Task: estimate the BEEF-vdW on rev-vdW-DF2 geometries result for an ordered monolayer of the thiol C6HF5S (R-SH → RS* + H*, R = pentafluorophenyl, H* on a surface anion) on bare SnO2(110) in the rutile structure (1.86 × 10¹⁴ molecules/cm², 2 per cell) (remark: this kind of calculation missed its lab check; sensitive to the slab's thickness; such changes were mostly too negative).
Answer: Φ_coated − Φ_uncoated (step in E_vac at zero band bending) -0.61 eV

Q: What does BEEF-vdW on rev-vdW-DF2 geometries give for an ordered monolayer of the sulfonic acid C4H10O3S (R-SO3H → RSO3* + ½ H2, R = butyl) on pristine Au(111) (4.58 × 10¹⁴ molecules/cm², 1 per cell) (remark: this kind of calculation missed its lab check; such changes were mostly too negative; without the herringbone reconstruction)?
A: The coating-induced work function change is -1.37 eV.

Q: What does BEEF-vdW on rev-vdW-DF2 geometries give for an ordered monolayer of the amine C6H7N (R-NH2 → RNH2*, R = phenyl) on (-111) face of bare monoclinic ZrO2 (4.51 × 10¹⁴ molecules/cm², 2 per cell) (remark: this kind of calculation missed its lab check; such changes were mostly too negative)?
A: The Φ_coated − Φ_uncoated (step in E_vac at zero band bending) is -1.60 eV.

Q: What does BEEF-vdW on rev-vdW-DF2 geometries give for an ordered monolayer of the carboxylic acid C11H5F17O2 (R-COOH → RCOO* + ½ H2, R = 1H,1H,2H,2H-perfluorodecyl) on pristine Re(0001) (3.05 × 10¹⁴ molecules/cm², 1 per cell) (remark: this kind of calculation missed its lab check; such changes were mostly too negative)?
A: The coating-induced work function change is 0.30 eV.